formula  symmetry  functional  result
tetragonal LaTaN<sub>2</sub>S  P4mm  r2SCAN shifted to the HSE06 gap  refractive index at long wavelengths 2.77; electronic permittivity 7.66; refractive index at 589 nm 3.09; birefringence at long wavelengths 0.216; birefringence at 589 nm 0.422; onset of direct absorption at 1 per μm 2.29 eV
GaRuO4  P21/c  r²SCAN  field gradient Vzz (Ga) 2.38 ×10²¹ V/m²; field gradient's asymmetry (Ga) 0.34; quadrupole coupling size (Ga) 9.85 MHz; highest NQR line (Ga) 5.02 MHz; field gradient Vzz (Ru) -5.68 ×10²¹ V/m²; field gradient's asymmetry (Ru) 0.75